TASK gives an O dangling bond (backed by one Si) near the interface of SiO2 on Si(111) (4.2 Å into the amorphous SiO2 from interface 1) (remark: one site in one model; shallow levels aren't counted; the defect moves or rebonds away from this site; a metastable neutral radical may be missing) a stable charge state q for E$_F$ = E$_V$ (Si) of 1 e and a stable charge state at the Si CBM of -1 e.